Simulation summary

crystal; space group; case; theory; remark; result
AgAl₃As₂Se₂; P4̄m2, no. 115; Sn at the As position, sublattice concentration 1/8; LDA; doubtful; "total spin magnetic moment of the cell 0.331 μ_B; largest atomic spin magnetic moment 0.131 μ_B"
ordered Sn₀.₂₅Si₀.₂₅Ge₀.₅; Pmc2₁, no. 26; neutral Ge antisite on the Si site, 32-atom supercell, elemental reference states; SevenNet-0 (machine-learned potential); -; E_f 0.01 eV
Cu₄Pt₃; I4/mmm, no. 139; (0 0 1)-oriented surface, d_slab = 12.1 Å; GGA-PBEsol; -; work function φ 5.75 eV
ClRb; R3m, no. 160; S at the Cl position (site 2 of 2), dopant: S, 7.14%; rMGGAC; -; total spin magnetic moment of the cell 0.999 μ_B
ordered In₀.₅Ga₀.₅AlO₃; C2/c, no. 15; (1 0 0)-oriented surface, d_slab = 8.0 Å; r²SCAN; -; conduction band minimum below the vacuum level 4.97 eV
V10Ge7; P-31m; -; GGA-PBEsol; -; formation energy -0.40 eV per atom
AgBC₄N₂P₂; Cmm2, no. 35; -; GGA-PBEsol; -; "directionally averaged hole effective mass (harmonic mean) 1.667 m_e; highest Γ-point phonon frequency of the simulation cell 2288 cm⁻¹"
CoHfScZn; P4mm, no. 99; -; HSE; -; magnetization M 0.19 Bohr magnetons per atom
HfO₄Sn; -; (001) thin film, film thickness ~10 Å, plane indexed on the ordered lattice, Se replacing the outermost O atoms; r²SCAN; -; conduction band minimum below the vacuum level 6.20 eV
CrW5B8; C2; -; r²SCAN; doubtful; cell volume per atom 9.5 Å^3/atom
NiAs-type CuSn; P6₃/mmc, no. 194; Au at the Sn position, sublattice concentration 1/16; HSE; -; D(E) averaged from about 0.4 eV below to about 0.4 eV above EF 0.263 states/eV per atom
ordered NbSnTe₀.₅S₂.₅Se; Cm, no. 8; -; r2SCAN+rVV10; -; computed bandgap energy 0.00 eV